{"compound": "unmodified α-Al₂O₃(0001) surface", "system": "reaction Al* + BBr3(g) → [1 B in Al's place]* + AlBr3(g) at a top Al atom (originally bonded to 3 O), 1.37 nm² cell", "method": "rev-vdW-DF2//r2SCAN+rVV10", "remark": "not checked against measurements", "reaction energy of the conversion [eV]": -1.97}